GGA-PBEsol predicts that Pb₄SSe₂Te [Pmm2, No. 25] (under an applied pressure of 3 GPa) has a cell length a of 4.271 Å, a unit-cell edge length b of 12.06 Å, a c-axis length of 4.271 Å, a crystallographic density Dx of 8.650 g/cm^3, a mean nearest-neighbour distance of 2.952 Å and a min. Pb–1NN distance of 2.866 Å.
GGA-PBE predicts that Pb₂ZrHfO₆ [P4/mmm, No. 123] has a computed Eg^dir of 2.432 eV.